At the DFT (PBEsol) level, ordered InP0.25Sb0.75 [No. 38] shows a volumetric mass density of 5.515 g cm⁻³, a mean NN distance of 2.691 Å, a length of lattice vector a of 4.494 Å, a b-axis lattice constant of 9.003 Å, a unit-cell edge length c of 12.73 Å and a mean In–neighbor distance (4 nearest neighbors) of 2.758 Å.
According to PBE+D3(BJ), ordered NbBr3.5Cl0.5 [No. 8] has a volumetric mass density of 4.577 g cm⁻³, a mean NN distance of 2.521 Å, a length of lattice vector a of 12.32 Å, a b-axis lattice constant of 7.074 Å, a unit-cell edge length c of 8.680 Å and a lattice angle β of the conventional cell of 131.6 deg.
At the DFT (PBEsol) level, manganese disulfide [No. 62] (remark: not the ground state) shows a volumetric mass density of 4.145 g cm⁻³, a mean NN distance of 2.260 Å, a length of lattice vector a of 10.05 Å, a b-axis lattice constant of 3.299 Å, a unit-cell edge length c of 5.751 Å and a mean S–neighbor distance (3 nearest neighbors) of 2.288 Å. Measurements on MnS2 (cubic, Pa-3) find a density of 3.463 g/cm³.
According to DFT (PBEsol), ordered Cd0.5Zn1.5SO [No. 38] has a volumetric mass density of 4.934 g cm⁻³, a mean NN distance of 2.080 Å, a length of lattice vector a of 3.618 Å, a b-axis lattice constant of 9.110 Å, a unit-cell edge length c of 8.264 Å and a mean O–neighbor distance (4 nearest neighbors) of 2.043 Å.
According to DFT (PBEsol), MgAlSi4 [P2/m] has a volumetric mass density of 2.498 g cm⁻³, a mean NN distance of 2.496 Å, a mean Mg–neighbor distance (8 nearest neighbors) of 2.803 Å and a mean Al–neighbor distance (8 nearest neighbors) of 2.787 Å.
At the DFT (PBE) level, In4AlGaAs6 [No. 21] shows a volumetric mass density of 5.053 g cm⁻³, a mean NN distance of 2.590 Å, a length of lattice vector a of 6.029 Å, a b-axis lattice constant of 18.18 Å, a unit-cell edge length c of 6.029 Å and a mean Ga–neighbor distance (4 nearest neighbors) of 2.534 Å.
According to DFT (PBE), Au4N3BrCl2 [C2] has a volumetric mass density of 8.134 g cm⁻³, a mean NN distance of 2.163 Å, a length of lattice vector a of 11.61 Å, a b-axis lattice constant of 5.342 Å, a unit-cell edge length c of 7.961 Å and a lattice angle β of the conventional cell of 125.8 deg.
According to DFT (PBE), Na3SbSeS3 [R3m] has a volumetric mass density of 3.061 g cm⁻³, a mean NN distance of 2.603 Å, a length of lattice vector a of 10.21 Å, a unit-cell edge length c of 6.601 Å, an avg. NN distance (S) of 2.364 Å and an avg. NN distance (Se) of 2.525 Å.
According to DFT (PBEsol), TiSnSe4O12 [P-1] has a volumetric mass density of 4.309 g cm⁻³, a mean NN distance of 1.751 Å, a length of lattice vector a of 4.807 Å, a b-axis lattice constant of 6.721 Å, a unit-cell edge length c of 8.528 Å and a mean Sn–neighbor distance (6 nearest neighbors) of 2.067 Å.
At the DFT (PBE) level, ordered Ge2Sn0.5Si0.5N4 [No. 160] shows a volumetric mass density of 6.206 g cm⁻³, a mean NN distance of 1.919 Å, a length of lattice vector a of 5.907 Å, a unit-cell edge length c of 14.59 Å, a mean Si–neighbor distance (4 nearest neighbors) of 1.841 Å and a mean Sn–neighbor distance (4 nearest neighbors) of 2.119 Å.
According to DFT (PBEsol), ordered MgS0.75Te0.125Se0.125 [No. 6] has a volumetric mass density of 2.555 g cm⁻³, a mean NN distance of 2.473 Å, a length of lattice vector a of 9.649 Å, a b-axis lattice constant of 4.123 Å, a unit-cell edge length c of 9.722 Å and a lattice angle β of the conventional cell of 94.33 deg.
At the DFT (PBEsol) level, InH3O3 [No. 176] shows a volumetric mass density of 4.317 g cm⁻³, a mean NN distance of 1.162 Å, a length of lattice vector a of 6.931 Å, a unit-cell edge length c of 3.066 Å and a mean In–neighbor distance (15 nearest neighbors) of 2.536 Å. Measurements on InH3O3 (Im-3) find a density of 4.38 g/cm³.